* AuInSn in No. 216: r2SCAN bulk modulus K 73 GPa
* VRh2Ni in P4/mmm: HSE06 bulk modulus K 271 GPa
* ordered Ta0.375Nb0.625 in No. 123: PBEsol bulk modulus K 193 GPa
* Ti3Te5Se in No. 157: HSE06+D3(BJ) bulk modulus K 43 GPa